First-principles data

| compound | case | functional | mean Hf-N bond length [Å] | shortest intermolecular H-H contact [Å] | shortest intermolecular C-H contact [Å] | shortest intermolecular C-C contact [Å] |
|---|---|---|---|---|---|---|
| solid Hf(C11H20N3)(iPr-guan)(NMe2)2 (C11H20N3 has SMILES CC(C)(C)n1ccn(C(C)(C)C)c1=[N-]) | molecular crystal, space group P212121, 4 formula units per primitive cell, hypothetical packing copied from the Ti analogue | rev-vdW-DF2 | 2.131 | 2.08 | 2.74 | 3.37 |